DFT results

Hf5Si3N (space group P63/mcm), species: Al2O3 O2 by r²SCAN+rVV10 → energy given off on taking up solid Al2O3 0 eV per formula unit of Al₂O₃, first-step Al₂O₃ uptake by mass 0.0 %, negative of the reaction energy for O₂ uptake 10.65 eV per molecule, first-step O₂ uptake by mass 3.2 %